A neutral P vacancy in Cd2GeP4 (Pnma) (site 4c at 0.1 0.25 0.96, P-rich) was studied in r2SCAN meta-GGA, where its formation energy equals 1.9 eV.
Within r2SCAN meta-GGA, a neutral silver vacancy defect in Ag3BiSe4 (C2/m, monoclinic) (site 2a at 0 0 0, Ag-rich) is found to have a formation energy of 0.6 eV.
A neutral barium vacancy defect in Ba2IrO5 (Pnma, orthorhombic) (site 4c at 0.02 0.25 0.21, Ba-rich) was studied in r2SCAN meta-GGA, where its formation energy equals 8.0 eV.
Within r2SCAN meta-GGA, a neutral silicon vacancy defect in C40 NbSi2 (Si-rich) is found to have a formation energy of 2.5 eV.